We ran MACE-MPA-0 (machine-learned potential) on CuRu4Ni3 [P2/m] and found that its bulk modulus B0 is 229 GPa.
When CoSnAl2 [Cmcm] is calculated with r2SCAN meta-GGA, the bulk modulus B0 is 116 GPa.